1. β-Si3N4(0001) with 6.0 × 10¹⁴ F/cm² and 6.0 × 10¹⁴ NH/cm², etch step (*N)2SiF2 + H(g) → (*N)SiF2• + *NH (H• breaking the Si-N back bond, from the N side; once the site has reacted with 1 HF; the site also has a dative bond to *NH2), computational cell spanning 1.50 nm² in the surface plane: r²SCAN+rVV10 final-state length of the newly formed N–H bond 1.02 Å